crystal, space group, theory, calculated band gap [eV]
Pd2SiGe2, Cm, DFT-HSE06, 0.0
HfNbCN, R3m, HSE12, 0.0